| Compound | Theory | Remark | Result |
|---|---|---|---|
| cyclo[C(C(CH2)2)CH(O)CHC(CH2)CHCH]* → cyclo[C(C(CH2)2)CH(O)CHC(CH)CHCH]* + H* on Ru(0001) | harmonic transition-state theory on RPBE//rev-vdW-DF2 | - | base-10 logarithm of the forward reaction rate constant in s⁻¹ at 200 °C 2.8; base-10 logarithm of the forward reaction rate constant in s⁻¹ at 300 °C 4.7; base-10 logarithm of the forward reaction rate constant in s⁻¹ at 400 °C 6.0; base-10 logarithm of the per-site reverse rate constant in s⁻¹ at 300 °C and unit coverages 8.0 |
| [Co(NH3)(H2O)5]^3+ + NH3 <=> [Co(NH3)2(H2O)4]^3+ + H2O (aqueous) | DLPNO-CCSD(T)/CBS//B3LYP-D4 plus ωB97M-V/SMD solvation with no outer waters | the same calculation in ωB97M-V/SMD missed its lab check; the method's mean absolute error on like measurements is 9.5 log units | log stability constant (log₁₀ K) at 25 °C 12.1 |